DFT results

* trigonal K$_3$Mg$_2$HgF$_9$ (P$\bar{3}$m1): r²SCAN shifted to the HSE06 gap photon energy hν at the 1 per micron onset of direct absorption 6.48 eV, calculated optical absorption onset relative to E$_g$ 0.93 eV, photon energy hν at the 10 per micron onset of direct absorption 6.97 eV, absorption coefficient at 589 nm from direct transitions 0.00 per μm, maximum theoretical PV efficiency for a 0.5-micrometer-thick absorber (direct absorption only) 0.0 %
* MnPdRuO6 (C2/c): r²SCAN+U absolute value of the nuclear quadrupole coupling constant of ruthenium 28.5 MHz, highest Ru NQR frequency 7.85 MHz